DFT results

TiMnFePt [F-43m] was studied in rVV10, where its net moment equals 1.24 μB per atom. CaYPd4Si2P2 [P4mm] (+3% [110] uniaxial strain) was studied in DFT-HSE06, where its density of states within about 0.2 eV of the Fermi level equals 0.285 states/eV per atom. Within DFT-PBEsol, Rh3Co2 [R-3m] is found to have a net moment of 0.76 μB per atom. Within evGW0@PBEsol, WMoAs2Br2 [P3m1] (+2% (0001) biaxial strain, out-of-plane dimension fixed) is found to have a computed smallest direct gap of 1.287 eV. Within DFT (LDA), BaLaNO [Pca21] (remark: doubtful: it includes the strain energy of another functional's geometry) is found to have an energy of formation of -2.16 eV per atom. Within MS1, Y2ZrO2 [I4/mmm] is found to have a density of states within about 0.2 eV of the Fermi level of 0.873 states/eV per atom. Within LDA+U, SrMgO2 [Cmcm] is found to have a hole mass (harmonic mean over directions) of 1.161 m_e. MgHgZn2Te4 [Amm2] was studied in DFT-HSE06, where its volume equals 31.7 Å³ per atom. BaNa6P [R-3m] was studied in WC, where its volume equals 38.1 Å³ per atom. C6H16O4P2 [P-1] (P = 4 GPa) was studied in optPBE-vdW (remark: doubtful), where its hole mass (harmonic mean over directions) equals 1.331 m_e. NiGeF4 [Pmn21] was studied in CHGNet 0.3.0 (machine-learned potential) (remark: without LO-TO splitting), where its top optical phonon equals 474 cm⁻¹. Within DFT-HSE06, Ta3Cr2Mo4 [P-3m1] (remark: doubtful: the reference from which the result counts may be unsound) is found to have an energy of formation of 0.27 eV per atom.